First-principles data

crystal	space group	method	lowest optical phonon at the zone centre (negative if imaginary) [cm⁻¹]
Hg3Zn2SeTe4	Imm2	PET-OMAD-S (machine-learned potential)	17.48
RbLiZnO2	C2/m	PBEsol	51.33